Calculated properties

According to HSE06, Ba2Bi2O2TeS2 (C2/m, #12) (remark: doubtful: the cell and its end members may not have kept one structure) has an excess enthalpy over a mechanical mixture of C2/m Ba2Bi2O2S3 and C2/m Ba2Bi2O2Te3 of 25.87 meV atom⁻¹.